With r²SCAN+rVV10, we obtain for ZrLu2CaSeS5 [Cm] a static dielectric constant for point-charge screening of 14.9. With r²SCAN+rVV10, we obtain for ScHo3Li4Te8 [P3m1] (remark: 4f moments left out) a net spin moment of 0.0 μB per atom. With PET-MAD, by classical dynamics at 300 K, we obtain for TiNbAl2 [I4/mmm] (temperature: 1600) a linear CTE at 300 K (MD, universal potential) of 9.9 10⁻⁶/K. Calculations on Al7Th6CsGe2Si9 [P-6m2] with r²SCAN yield a bulk modulus B of 80 GPa.